When an In atom (bonded to 6 O at 2.13 to 2.33 Å) in amorphous In-Ga oxide (In:Ga = 3:1) (defect-free, quenched sample 7) is calculated with r2SCAN (remark: such values missed their lab check, which had only other elements; a learned potential made the glass; the sign means little, as η is near 1), the ¹¹⁵In nuclear quadrupole coupling constant (C_Q) is 206 MHz and the electric field gradient asymmetry parameter is 0.91.
We ran r2SCAN on an In atom (bonded to 5 O at 2.06 to 2.20 Å) in amorphous In-Zn oxide (In:Zn = 5:1) (defect-free, quenched sample 7) (remark: such values missed their lab check, which had only other elements; a learned potential made the glass; the sign means little, as η is near 1) and found that its ¹¹⁵In nuclear quadrupole coupling constant (C_Q) is -69 MHz and its electric field gradient asymmetry parameter is 0.97.